Calculated properties

compound, space group, functional, calculated E_gap [eV]
LiY7Ni7SiF40, P1, r2SCAN+U, 4.18